Computed values

According to r2SCAN, the (0001) surface of BaPb3 in R-3m (22.6 Å film) has a mean density of states in a window of roughly ±0.2 eV centred on E<sub>F</sub> of 0.455 states/eV per atom.
According to PBEsol, the (110) surface of Rb<sub>2</sub>AgNiF<sub>6</sub> in No. 225 (5.9 Å film) has a surface formation energy of 0.4 J/m2.
At the r2SCAN level, Ti<sub>2</sub>In<sub>2</sub>N in No. 166 shows a cell volume per atom of 16 Å³/atom.
According to OFR2, the (010) surface of TiWNi<sub>2</sub>Si<sub>2</sub> in No. 11 (9.0 Å film) has a work function Φ of 4.6 eV.